Calculated properties

compound; space group; method; theoretical band gap [eV]
monoclinic CdCl2·2H2O; C2/m; hybrid DFT (HSE06); 5.23
monoclinic KVO2(SeO4)·3H2O; P2_1; hybrid DFT (HSE06); 4.60
C10H18CuN6S2; P-1; hybrid DFT (HSE06); 2.22
trigonal RbKThBr6; P-31c; hybrid DFT (HSE06); 5.68